| Formula | Case | Functional | Remark | Result |
|---|---|---|---|---|
| dissociation of adsorbed CH3C(C)CH3 into adsorbed CH3C(C)CH2 and H on the Al/Ru-terminated RuAl(110) surface | - | harmonic transition-state theory on r2SCAN+rVV10//rev-vdW-DF2 | the same calculation in rev-vdW-DF2 missed its lab check on barriers; the slab's lower magnetic state isn't used | log10 of the forward rate constant in s⁻¹ (200 °C) 7.1; log10 of the forward rate constant in s⁻¹ (300 °C) 8.0; log10 of the forward rate constant in s⁻¹ (400 °C) 8.6; log10 of the backward rate constant in s⁻¹ (300 °C, per site at unit coverages) 3.9 |
| the reaction Al(CH3)* → Al* + CH3* on Al-terminated D023-ZrAl3(110) | - | harmonic transition-state theory on r2SCAN+rVV10//rev-vdW-DF2 | the same calculation in rev-vdW-DF2 missed its lab check on barriers | log10 of the forward rate constant in s⁻¹ (200 °C) 2.8; log10 of the forward rate constant in s⁻¹ (300 °C) 4.4; log10 of the forward rate constant in s⁻¹ (400 °C) 5.5; log10 of the backward rate constant in s⁻¹ (300 °C, per site at unit coverages) 6.5 |
| reaction AlH3(N(CH3)3)* → AlH2(N(CH3)3)* + H* on a rhodium (111) surface precovered with 6.0 Cl nm⁻² | slab cell with a surface area of 1.01 nm² | harmonic transition-state theory on rev-vdW-DF2 | this method missed its lab check on clean surfaces' barriers; an adsorbed state may be short-lived; it may split as it lands; the saddle has no imaginary mode on a rigid slab; the saddle is mainly another motion than the bond's breaking; may be too fast, as any rise to the separated fragments isn't counted | log10 of the forward rate constant in s⁻¹ (200 °C) 12.3; log10 of the forward rate constant in s⁻¹ (300 °C) 12.3; log10 of the forward rate constant in s⁻¹ (400 °C) 12.3 |
| surface reaction SiHCH3_ads → CH3_ads + SiH_ads at the Si/Ti-terminated (0001) surface of Ti5Si3 | - | harmonic transition-state theory on r2SCAN+rVV10//rev-vdW-DF2 | the same calculation in rev-vdW-DF2 missed its lab check on barriers; run without spin, with rev-vdW-DF2's change with spin added; the program warned about an electronic state; the barrier may be too low, as DFT didn't follow the whole path | log10 of the forward rate constant in s⁻¹ (200 °C) 2.2; log10 of the forward rate constant in s⁻¹ (300 °C) 4.2; log10 of the forward rate constant in s⁻¹ (400 °C) 5.7; log10 of the backward rate constant in s⁻¹ (300 °C, per site at unit coverages) -0.3 |
| the reaction SiH2Cl2* → SiHCl2* + H* on Si-terminated NiSi2(111) precovered with 8.7 Cl per nm² | 1.15 nm² cell | harmonic transition-state theory on optB88-vdW//rev-vdW-DF2 | the same calculation in rev-vdW-DF2 missed its lab check on clean surfaces' barriers; the surface itself rearranges | log10 of the forward rate constant in s⁻¹ (200 °C) -9.0; log10 of the forward rate constant in s⁻¹ (300 °C) -5.3; log10 of the forward rate constant in s⁻¹ (400 °C) -2.8; log10 of the reaction probability per collision from the gas (300 °C, if the layer doesn't block it) -18.1 |
| the reaction Ru(CH2CHCH2)2(cod)* → Ru(CH2CHCH2)2* + cod* on Ru(0001) precovered with 1.9 CH2CHCH2 per nm² | 1.59 nm² cell, cod: 1,5-cyclooctadiene | harmonic transition-state theory on optB88-vdW//rev-vdW-DF2 | the same calculation in rev-vdW-DF2 missed its lab check on clean surfaces' barriers; DFT didn't follow the whole path; the saddle is mainly another motion than the bond's breaking; may be too fast, as any rise to the separated fragments isn't counted | log10 of the forward rate constant in s⁻¹ (200 °C) -7.0; log10 of the forward rate constant in s⁻¹ (300 °C) -3.2; log10 of the forward rate constant in s⁻¹ (400 °C) -0.5; log10 of the reaction probability per collision from the gas (300 °C, if the layer doesn't block it) -8.5 |
| reaction Al(N(CH3)2)(dmap)* → Al(N(CH3)2)* + dmap* on Al-terminated NiAl(100) | dmap: 1-dimethylamino-2-propoxide | harmonic transition-state theory on RPBE//rev-vdW-DF2 | only an estimate, as no saddle converged | log10 of the forward rate constant in s⁻¹ (200 °C) 5.5; log10 of the forward rate constant in s⁻¹ (300 °C) 7.0; log10 of the forward rate constant in s⁻¹ (400 °C) 8.0; log10 of the backward rate constant in s⁻¹ (300 °C, per site at unit coverages) 6.6 |
| the reaction Al(acac)(CH3)2* → Al(CH3)2* + acac* on Al/Cu-terminated θ-CuAl2(101) | acac: acetylacetonate | harmonic transition-state theory on r2SCAN+rVV10//rev-vdW-DF2 | the same calculation in rev-vdW-DF2 missed its lab check on barriers; the barrier may be far too high, as the path may not begin at the reactant's lowest pose; DFT didn't follow the whole path | log10 of the forward rate constant in s⁻¹ (200 °C) 5.7; log10 of the forward rate constant in s⁻¹ (300 °C) 7.2; log10 of the forward rate constant in s⁻¹ (400 °C) 8.2; log10 of the backward rate constant in s⁻¹ (300 °C, per site at unit coverages) 7.0; log10 of the reaction probability per collision from the gas (300 °C) -1.6 |
| dissociation of adsorbed CNC(CH3)NC into adsorbed CNC(CH2)NC and H on Ni(111) | - | harmonic transition-state theory on RPBE//rev-vdW-DF2 | - | log10 of the forward rate constant in s⁻¹ (200 °C) -7.8; log10 of the forward rate constant in s⁻¹ (300 °C) -4.3; log10 of the forward rate constant in s⁻¹ (400 °C) -1.7; log10 of the backward rate constant in s⁻¹ (300 °C, per site at unit coverages) 1.6 |
| SiHCl3(a) → SiHCl2(a) + Cl(a) on Si-terminated t-MoSi2(112) predosed to a coverage of 6.5 Br atoms/nm² | slab cell with a surface area of 1.24 nm² | harmonic transition-state theory on rev-vdW-DF2 | this method missed its lab check on clean surfaces' barriers; the surface itself rearranges; the layer rearranges into a lower form than its reference; the layer has a lower arrangement that the search missed; the barrier may be too high, as the path starts above the reactants' lowest state; counts from the reactant's rearranged layer; the top may be too high, as its layer is in a higher form than the reactant's | log10 of the forward rate constant in s⁻¹ (200 °C) -11.4; log10 of the forward rate constant in s⁻¹ (300 °C) -7.4; log10 of the forward rate constant in s⁻¹ (400 °C) -4.6 |
| reaction AlH3(N(CH3)3)* → AlH2(N(CH3)3)* + H* on Ir(111) precovered with 3.1 acac per nm² | 1.61 nm² cell, acac: acetylacetonate | harmonic transition-state theory on optB88-vdW//rev-vdW-DF2 | the same calculation in rev-vdW-DF2 missed its lab check on clean surfaces' barriers; a bond is so stretched that an adsorbate may be little more than its pieces; the layer rearranges into a higher form than its reference, and a lower one may exist; an adsorbed state may be short-lived; it may split as it lands; the layer has a lower arrangement that the search missed; the search may have missed a lower arrangement of the layer; may be too fast, as any rise to the separated fragments isn't counted | log10 of the forward rate constant in s⁻¹ (200 °C) 10.7; log10 of the forward rate constant in s⁻¹ (300 °C) 11.2; log10 of the forward rate constant in s⁻¹ (400 °C) 11.5 |
| the reaction CH3COH* → CH3CO* + H* on Pt(111) | - | harmonic transition-state theory on RPBE//rev-vdW-DF2 | - | log10 of the forward rate constant in s⁻¹ (200 °C) 11.7; log10 of the forward rate constant in s⁻¹ (300 °C) 11.9; log10 of the forward rate constant in s⁻¹ (400 °C) 12.1; log10 of the backward rate constant in s⁻¹ (300 °C, per site at unit coverages) 10.7 |